With r2SCAN, we obtain for a P dopant on an O site (P_O) in corundum-type gallium sesquioxide a displacement of the P atom from the lattice site (charge +5) of 1.81 Å.